orthorhombic MgGe2O5 (Cmcm) by HSE06 hybrid DFT → computed band gap 4.43 eV
magnesium metasilicate post-perovskite (Cmcm), -1% [010] uniaxial strain by DD-r²SCANH → computed band gap 9.09 eV [measured: unstrained MgSiO3 (enstatite, Pbca): band gap = 8.8 eV (300 K, normal-incidence specular reflectance)]
rutile tin dioxide (P4_2/mnm), under biaxial strain of +1.5% in the (100) plane by SCAN → computed band gap 1.51 eV [measured: unstrained SnO2 (rutile, P42/mnm): band gap = 3.6 eV (single crystal)]
CsRbHfBr4I2 (Cm) by B1WC → computed band gap 3.72 eV
monoclinic CaSbS2Br (C2/m) by HSE06+D3(BJ) → computed band gap 2.28 eV
tetragonal YHfInAl (P4mm) by r²SCAN+D3(BJ)-ATM → computed band gap 0.00 eV
scheelite-type yttrium orthovanadate by HSEsol → computed band gap 4.54 eV [measured: YVO4 (I41/amd): band gap = 3.8 eV]
monoclinic hafnium titanate (P2/c), lattice fixed to that of HfZrO4 by HSEsol → computed band gap 4.07 eV [measured: HfTiO4 (orthorhombic, Pbcn): optical gap = 3.42 eV (film, annealed, indirect allowed transition, XPS Hf:Ti 0.38:0.62, optical absorption)]
rhombohedral TlScF6 (R-3), +2.4% [0001] uniaxial strain by M06-SX → computed band gap 6.73 eV
rhombohedral GeSn2S3Se3 (R3) by OFR2 → computed band gap 0.76 eV
orthorhombic PtSi2 (Pnnm) by OFR2 → computed band gap 0.00 eV
cubic Sc4NiPt3Sb4 (P-43m) by r²SCAN50 → computed band gap 2.18 eV